Calculated properties

crystal	space group	case	functional	result
Mg5SSe4	I4/mmm	+1.5% biaxial strain in the (001) plane	PET-OMat-S (machine-learned potential)	ΔE vs. the undeformed cell 3.593 meV/atom; half-trace of the in-plane stress tensor (compression negative) 1.827 GPa
Ga3InP3As	R3m	-1% biaxial strain in the (0001) plane	PBEsol	ΔE vs. the undeformed cell 2.270 meV/atom; half-trace of the in-plane stress tensor (compression negative) -1.679 GPa
GaIn4As5	Imm2	-1% uniaxial strain along [100]	r²SCAN	ΔE vs. the undeformed cell 0.720 meV/atom; applied uniaxial stress (σ > 0 for tension) -0.851 GPa
CoB (cobalt monoboride)	Pnma	+1.6% biaxial strain in the (001) plane, other dimensions held	MACE-MPA-0 (machine-learned potential)	ΔE vs. the undeformed cell 7.682 meV/atom; half-trace of the in-plane stress tensor (compression negative) 9.606 GPa
Si3Ge2Sn	P3m1	-2.4% uniaxial strain along [0001], other dimensions held	PET-OMat-S (machine-learned potential)	ΔE vs. the undeformed cell 6.238 meV/atom; applied uniaxial stress (σ > 0 for tension) -3.508 GPa
HgMg3Te4	P-43m	+3% uniaxial strain along [001], other dimensions held	AM05	ΔE vs. the undeformed cell 4.581 meV/atom; applied uniaxial stress (σ > 0 for tension) 1.382 GPa
AlGaN2	P4/mmm	+1% biaxial strain in the (100) plane	PBEsol+D3(BJ)	ΔE vs. the undeformed cell 3.259 meV/atom; half-trace of the in-plane stress tensor (compression negative) 6.110 GPa
Hg3MgS2Te2	R3m	+2% biaxial strain in the (0001) plane, other dimensions held	PBEsol	ΔE vs. the undeformed cell 7.259 meV/atom; half-trace of the in-plane stress tensor (compression negative) 1.889 GPa
ZrIn2F6	C2/m	+2% uniaxial strain along [100]	PET-MAD-S 1.6 (machine-learned potential)	ΔE vs. the undeformed cell 0.793 meV/atom; applied uniaxial stress (σ > 0 for tension) 0.632 GPa
BeGaAlTe4	I-4	+1.6% biaxial strain in the (001) plane, other dimensions held	r²SCAN	ΔE vs. the undeformed cell 3.962 meV/atom; half-trace of the in-plane stress tensor (compression negative) 1.312 GPa
TiSi2-type Al2Ru	-	-1% biaxial strain in the (001) plane	PET-MAD-S 1.6 (machine-learned potential)	ΔE vs. the undeformed cell 2.902 meV/atom; half-trace of the in-plane stress tensor (compression negative) -3.485 GPa
SnTiO4	I-4m2	+3% biaxial strain in the (001) plane	rigid-ion Morse (force field)	ΔE vs. the undeformed cell 21.83 meV/atom; half-trace of the in-plane stress tensor (compression negative) 9.108 GPa
4H-ZnS	P63mc	+1% uniaxial strain along [0001]	vdW-DF	ΔE vs. the undeformed cell 0.786 meV/atom; applied uniaxial stress (σ > 0 for tension) 1.144 GPa
4H-silicon carbide	-	+0.8% uniaxial strain along [11-20]	r²SCAN	ΔE vs. the undeformed cell 1.000 meV/atom; applied uniaxial stress (σ > 0 for tension) 3.938 GPa
CdCu2SiSe4	Pmn21	+6.75% shear strain between [100] and [001]	r²SCAN	ΔE vs. the undeformed cell 7.173 meV/atom; shear stress component 1.509 GPa
laitakarite (Bi4Se3)	R-3m	-3% uniaxial strain along [1-100]	MACE-MPA-0+D3(BJ) (machine-learned potential)	ΔE vs. the undeformed cell 2.685 meV/atom; applied uniaxial stress (σ > 0 for tension) -0.892 GPa